DFT results

HSE06-D3(BJ)//r²SCAN+rVV10 predicts that HfCl4 adsorbed on a full inhibitor layer of butanethiol (bound by BuSH + NH2* → C4H9S* + NH3; 3.8 per nm²) on aminated m-HfO2(001) with 3.8 bridging NH2/nm² and 3.8 bridging OH/nm² (1.06 nm² supercell) (remark: not checked against measurements; the slab has a lower form) has an E_ads of the molecule (negative = bound) of -0.44 eV.

transition-state theory on optB88-vdW//r²SCAN+rVV10 predicts that RuO4 adsorbed on a full inhibitor layer of diethyl sulfide (bound by Et2S → C2H5S* + C2H5*; 2.5 per nm²), less one molecule per cell, on bare Ru(0001) (1.57 nm² cell, gas at 10 Pa) (remark: not checked against measurements; a structure isn't fully relaxed; with estimated vibrations) has a log10 of the fractional coverage of physisorbed or chemisorbed intact molecules in equilibrium with the gas at 250 °C, not counting reactions of 0.0.

rev-vdW-DF2//r²SCAN+rVV10 gives the reaction [CH3O3S]* + Ru(tmm)(CO)3 → [CH3O3S]Ru(tmm)(CO)2* + CO (Ru(tmm)(CO)3 = tricarbonyl(trimethylenemethane)ruthenium) at a full inhibitor layer of methanesulfonic acid (bound by MeSO3H → CH3SO3* + ½ H2; 5.6 per nm²), less one molecule per cell, on bare TiN(100) (1.78 nm² cell) (remark: not checked against measurements; its electronic state is in doubt) a ΔE, separated reactants → adsorbed products of 0.34 eV.

transition-state theory on r²SCAN+rVV10 predicts that TiI4 adsorbed on a full inhibitor layer of (dimethylamino)trimethylsilane (bound by SiMe3(NMe2) + H* → SiC3H9* + C2H7N; 0.7 per nm²) on methylated amorphous SiO2 (a model of SiOCH), with 2.8 Si-CH3 and 1.4 OH per nm² (1.45 nm² cell) (remark: not checked against measurements; one patch of a glass that a learned potential made; the slab may have a lower form; with estimated vibrations) has a 250 °C rate constant for desorption as the intact molecule, as log10(k/s⁻¹) of 12.9.

rev-vdW-DF2//r²SCAN+rVV10 predicts that the reaction [C2H6N]* + HfCl4 → Cl* + [C2H6N]HfCl3* at a full inhibitor layer of (dimethylamino)trimethylsilane (bound by SiMe3(NMe2) → SiC3H9* + C2H6N*; 1.2 per nm²) on (110)-oriented W with a (2×1) superstructure of O in threefold hollows (one O per two surface W atoms) (1.70 nm² supercell) (remark: not checked against measurements; a higher saddle may lie on the way; an unconfirmed saddle; other bonds change too) has an ETS relative to the separated reactants of -0.27 eV and an activation energy Ea referenced to the adsorbed state of 1.13 eV.